Simulation summary

crystal & symmetry & case & experiment & functional & remark & result \\
\hline
rhombohedral Ba$_{3}$Au$_{2}$ & R$\bar{3}$, rhombohedral & - & - & DFT-PBEsol & - & lattice parameter c 18.85 Å; density ρ 7.455 g cm⁻³; nearest-neighbor distance averaged over all atoms 3.307 Å; shortest Ba–X distance (X in the first shell) 3.294 Å \\
rhombohedral CdCl$_{2}$ & R$\bar{3}$m, rhombohedral & +2% uniaxial strain along [11-20] & unstrained CdCl2 (C19, R-3m): a = 3.86, c = 17.5 Å; unstrained CdCl2 (R-3m): density 4.08 g/cm³ & PBE+D3(BJ) & - & lattice parameter c 17.35 Å; density ρ 4.032 g cm⁻³; nearest-neighbor distance averaged over all atoms 2.639 Å; shortest Cl–X distance (X in the first shell) 2.639 Å; longest Cl–neighbour distance in the first coordination sphere 2.671 Å; mean ε$_{trans}$ -0.671 % \\
trigonal La$_{2}$O$_{2}$Se & P$\bar{3}$m1, trigonal & +1% biaxial strain in the (10-10) plane & unstrained La2O2Se (hexagonal La2O3 type, P-3m1): a = 4.07, c = 7.124 Å & DFT-PBEsol & - & lattice parameter c 7.164 Å; density ρ 6.351 g cm⁻³; nearest-neighbor distance averaged over all atoms 2.543 Å; shortest Se–X distance (X in the first shell) 3.107 Å; longest Se–neighbour distance in the first coordination sphere 3.126 Å; ε$_{⊥}$ (normal to the (10$\bar{1}$0) plane) -0.887 % \\
tetragonal AgAsO$_{2}$ & P4mm, tetragonal & at 1.5 GPa & - & DFT-PBEsol & doubtful & lattice parameter c 3.857 Å \\
orthorhombic KAlTi$_{2}$O$_{6}$ & Pmm2, orthorhombic & - & - & DFT-PBEsol & doubtful & lattice parameter c 4.597 Å \\
wurtzite CdS & P63mc & +1% biaxial strain in the (10-10) plane & unstrained CdS (wurtzite, P63mc): a = 4.14, c = 6.75 Å, density 4.83 g/cm³ & DFT-PBEsol & - & lattice parameter c 6.788 Å; density ρ 4.793 g cm⁻³; nearest-neighbor distance averaged over all atoms 2.529 Å; shortest S–X distance (X in the first shell) 2.529 Å; longest S–neighbour distance in the first coordination sphere 2.540 Å; ε$_{⊥}$ (normal to the (10$\bar{1}$0) plane) -1.131 % \\
tetragonal V$_{5}$B$_{2}$Si & I4/mcm, tetragonal & -1.6% biaxial strain in the (100) plane & unstrained V5B2Si (T2, I4/mcm): a = 5.81, c = 10.79 Å (X-ray powder diffraction) & DFT-r2SCAN & - & lattice parameter c 10.54 Å; density ρ 5.840 g cm⁻³; nearest-neighbor distance averaged over all atoms 2.154 Å; shortest Si–X distance (X in the first shell) 2.426 Å; longest Si–neighbour distance in the first coordination sphere 2.634 Å; ε$_{⊥}$ (normal to the (100) plane) 0.742 % \\
GaP & R-3m & +1% biaxial strain in the (11-20) plane & unstrained GaP (zincblende, F-43m): density 4.13 g/cm³ (300 K) & DFT-PBEsol & - & lattice parameter c 19.26 Å; density ρ 4.079 g cm⁻³; nearest-neighbor distance averaged over all atoms 2.296 Å; shortest P–X distance (X in the first shell) 2.216 Å; longest P–neighbour distance in the first coordination sphere 2.388 Å; ε$_{⊥}$ (normal to the (11$\bar{2}$0) plane) -0.470 % \\
InGa2Al3N6 & P3m1 & -2.4% biaxial strain in the (10-10) plane & - & DFT-PBE & - & lattice parameter c 15.44 Å; density ρ 5.052 g cm⁻³; nearest-neighbor distance averaged over all atoms 1.912 Å; shortest Ga–X distance (X in the first shell) 1.947 Å; longest Ga–neighbour distance in the first coordination sphere 1.965 Å; ε$_{⊥}$ (normal to the (10$\bar{1}$0) plane) 1.618 % \\
hexagonal Pr$_{2}$O$_{3}$ & - & -1% biaxial strain in the (10-10) plane & unstrained Pr2O3 (hexagonal La2O3 type, P-3m1): a = 3.851, c = 5.996 Å; unstrained Pr2O3 (hexagonal, P-3m1): density 7.07 g/cm³ (printed as relative density) & DFT-PBE & - & lattice parameter c 5.946 Å; density ρ 7.224 g cm⁻³; nearest-neighbor distance averaged over all atoms 2.369 Å; shortest Pr–X distance (X in the first shell) 2.306 Å; longest Pr–neighbour distance in the first coordination sphere 2.702 Å; ε$_{⊥}$ (normal to the (10$\bar{1}$0) plane) 1.164 % \\
trigonal ordered CuIn$_{0.5}$Al$_{0.5}$O$_{2}$ & P$\bar{3}$m1, trigonal & +1% biaxial strain in the (10-10) plane & - & DFT-PBEsol & - & lattice parameter c 11.63 Å; density ρ 5.830 g cm⁻³; nearest-neighbor distance averaged over all atoms 1.899 Å; shortest Al–X distance (X in the first shell) 1.972 Å; longest Al–neighbour distance in the first coordination sphere 2.006 Å; ε$_{⊥}$ (normal to the (10$\bar{1}$0) plane) -0.959 % \\
wurtzite GaSb & P6$_{3}$mc, hexagonal & +1% biaxial strain in the (10-10) plane & unstrained GaSb (F-43m): density 5.619 g/cm³ (single crystal, 293 K) & DFT-PBEsol & - & lattice parameter c 7.170 Å; density ρ 5.497 g cm⁻³; nearest-neighbor distance averaged over all atoms 2.648 Å; shortest Sb–X distance (X in the first shell) 2.648 Å; longest Sb–neighbour distance in the first coordination sphere 2.674 Å; ε$_{⊥}$ (normal to the (10$\bar{1}$0) plane) -0.555 % \\
CsF$_6$Rb$_2$Sc & I4/m & biaxially strained by +1.2% in the (110) plane & - & DFT-r2SCAN & - & lattice parameter c 9.821 Å; density ρ 3.707 g cm⁻³; nearest-neighbor distance averaged over all atoms 2.281 Å; shortest Rb–X distance (X in the first shell) 2.869 Å; longest Rb–neighbour distance in the first coordination sphere 2.896 Å; ε$_{⊥}$ (normal to the (110) plane) -1.159 % \\
HfTi2Nb2N5 & R-3m & -2.4% uniaxial strain along [11-20] & - & DFT-PBEsol & - & lattice parameter c 37.99 Å; density ρ 8.721 g cm⁻³; nearest-neighbor distance averaged over all atoms 2.135 Å; shortest Hf–X distance (X in the first shell) 2.199 Å; longest Hf–neighbour distance in the first coordination sphere 2.214 Å; mean ε$_{trans}$ 0.654 % \\
tetragonal In$_{5}$Bi$_{3}$ & I4/mcm, tetragonal & - & a = 8.544, c = 12.68 Å (tetragonal) & DFT-PBE & doubtful & lattice parameter c 13.33 Å \\
HfZrO4 & I41/a & +4.5% biaxial strain in the (001) plane & - & DFT-PBEsol & doubtful & lattice parameter c 10.16 Å; shortest Hf–X distance (X in the first shell) 2.071 Å; longest Hf–neighbour distance in the first coordination sphere 2.071 Å; ε$_{⊥}$ (normal to the (001) plane) -1.452 % \\
trigonal Si$_{3}$Ge$_{2}$Sn & P3m1, trigonal & +2.4% biaxial strain in the (10-10) plane & - & DFT-PBEsol & - & lattice parameter c 10.14 Å; density ρ 4.055 g cm⁻³; nearest-neighbor distance averaged over all atoms 2.450 Å; shortest Ge–X distance (X in the first shell) 2.440 Å; longest Ge–neighbour distance in the first coordination sphere 2.574 Å; ε$_{⊥}$ (normal to the (10$\bar{1}$0) plane) -1.697 % \\
Ba2TiTaO6 & P4/mmm & -1% biaxial strain in the (100) plane & - & DFT-PBE & - & lattice parameter c 8.077 Å; density ρ 7.475 g cm⁻³; nearest-neighbor distance averaged over all atoms 2.168 Å; shortest Ba–X distance (X in the first shell) 2.776 Å; longest Ba–neighbour distance in the first coordination sphere 2.953 Å; ε$_{⊥}$ (normal to the (100) plane) 0.621 % \\
tetragonal RbN$_{2}$ & I4/mmm, tetragonal & +1.5% biaxial strain in the (100) plane & - & DFT-PBEsol & - & lattice parameter c 6.938 Å; density ρ 2.971 g cm⁻³; nearest-neighbor distance averaged over all atoms 1.744 Å; shortest N–X distance (X in the first shell) 1.175 Å; longest N–neighbour distance in the first coordination sphere 1.175 Å; ε$_{⊥}$ (normal to the (100) plane) -1.799 % \\
rhombohedral ordered LiTa$_{0.5}$Nb$_{0.5}$O$_{3}$ & R$\bar{3}$, rhombohedral & -4.5% biaxial strain in the (11-20) plane & - & DFT-PBE & - & lattice parameter c 13.23 Å; density ρ 6.268 g cm⁻³; nearest-neighbor distance averaged over all atoms 1.927 Å; shortest Ta–X distance (X in the first shell) 1.954 Å; longest Ta–neighbour distance in the first coordination sphere 1.994 Å; ε$_{⊥}$ (normal to the (11$\bar{2}$0) plane) 2.674 % \\
CuPt-ordered GaP$_{0.5}$As$_{0.5}$ & R3m, rhombohedral & +1.5% uniaxial strain along [11-20] & - & DFT-PBE & - & lattice parameter c 19.45 Å; density ρ 4.541 g cm⁻³; nearest-neighbor distance averaged over all atoms 2.412 Å; shortest P–X distance (X in the first shell) 2.387 Å; longest P–neighbour distance in the first coordination sphere 2.433 Å \\
LaFe3Si2 & P6/mmm & no spin & - & DFT-PBE & doubtful & lattice parameter c 3.550 Å \\
tetragonal Sr$_{2}$SnTiO$_{6}$ & I4/m, tetragonal & -1.5% biaxial strain in the (100) plane & - & DFT-PBEsol & - & lattice parameter c 7.909 Å; density ρ 5.916 g cm⁻³; nearest-neighbor distance averaged over all atoms 2.074 Å; shortest Ti–X distance (X in the first shell) 1.927 Å; longest Ti–neighbour distance in the first coordination sphere 1.954 Å; ε$_{⊥}$ (normal to the (100) plane) 1.141 % \\
tetragonal ordered KTa$_{0.5}$Nb$_{0.5}$O$_{3}$ & P4mm, tetragonal & -1.5% uniaxial strain along [100] & - & DFT-PBE & - & lattice parameter c 8.309 Å; density ρ 5.642 g cm⁻³; nearest-neighbor distance averaged over all atoms 2.107 Å; shortest O–X distance (X in the first shell) 1.864 Å; longest O–neighbour distance in the first coordination sphere 2.015 Å; mean ε$_{trans}$ 0.602 % \\
tetragonal TaTiC$_{2}$ & P4/mmm, tetragonal & +0.8% uniaxial strain along [100] & - & DFT-PBEsol & - & lattice parameter c 4.355 Å; density ρ 9.969 g cm⁻³; nearest-neighbor distance averaged over all atoms 2.178 Å; shortest Ti–X distance (X in the first shell) 2.178 Å; longest Ti–neighbour distance in the first coordination sphere 2.199 Å; mean ε$_{trans}$ -0.175 % \\
Re$_4$S$_5$SeTe$_2$ & P3m1 & at a pressure of 2 GPa & - & r2SCAN+D3(BJ) & doubtful & lattice parameter c 25.01 Å \\
CoMgO$_6$Ti$_2$ & R3 & uniaxially strained by +2.4% along [1$\bar{1}$00] & - & DFT-PBE & - & lattice parameter c 13.93 Å; density ρ 4.320 g cm⁻³; nearest-neighbor distance averaged over all atoms 1.917 Å; shortest O–X distance (X in the first shell) 1.874 Å; longest O–neighbour distance in the first coordination sphere 2.238 Å; mean ε$_{trans}$ -0.767 % \\
LiCu2 & I4/mmm & - & - & DFT-PBE & doubtful & lattice parameter c 8.226 Å \\
hexagonal ordered Mg$_{0.5}$Zn$_{0.5}$O & P$\bar{6}$m2, hexagonal & -1.5% biaxial strain in the (10-10) plane & - & DFT-PBEsol & - & lattice parameter c 4.217 Å; density ρ 4.567 g cm⁻³; nearest-neighbor distance averaged over all atoms 2.009 Å; shortest Zn–X distance (X in the first shell) 2.009 Å; longest Zn–neighbour distance in the first coordination sphere 2.108 Å; ε$_{⊥}$ (normal to the (10$\bar{1}$0) plane) 1.844 % \\
hexagonal TaMoN$_{2}$ & P6$_{3}$/mmc, hexagonal & +1.5% biaxial strain in the (10-10) plane & - & DFT-r2SCAN & - & lattice parameter c 11.65 Å; density ρ 11.86 g cm⁻³; nearest-neighbor distance averaged over all atoms 2.203 Å; shortest Mo–X distance (X in the first shell) 2.234 Å; longest Mo–neighbour distance in the first coordination sphere 2.246 Å; ε$_{⊥}$ (normal to the (10$\bar{1}$0) plane) -0.818 % \\
tetragonal Fe$_{2}$CoAl & P4/mmm, tetragonal & - & - & DFT-PBEsol & doubtful & lattice parameter c 6.213 Å \\
YSc5In2N8 & R3m & +3% uniaxial strain along [11-20] & - & DFT-r2SCAN & - & lattice parameter c 62.82 Å; density ρ 5.530 g cm⁻³; nearest-neighbor distance averaged over all atoms 2.257 Å; shortest Y–X distance (X in the first shell) 2.343 Å; longest Y–neighbour distance in the first coordination sphere 2.394 Å; mean ε$_{trans}$ -0.606 % \\